Crystal	Symmetry	Functional	Conduction-band effective mass [m0]
Sc<sub>2</sub>Se<sub>3</sub> (scandium sesquiselenide)	R-3c	GGA-PBEsol	1.01